First-principles data

| Crystal | Case | Theory | Remark | Quadrupole coupling C_Q of ¹⁷O [MHz] | Field-gradient asymmetry η |
|---|---|---|---|---|---|
| amorphous form of InGaZnO4 | O atom (bonded to 1 In and 2 Ga; to 2 In and 2 Ga without the defect; 2.21 Å from the defect) at an O vacancy (charge +2; the missing O was bonded to 1 In and 2 Ga; nearest metals Ga at 1.9 Å, Ga at 2.2 Å, In at 2.3 Å, Zn at 2.8 Å and Zn at 2.9 Å) | DFT-r2SCAN | such values missed their lab check; a learned potential made the glass | 5.31 | 0.35 |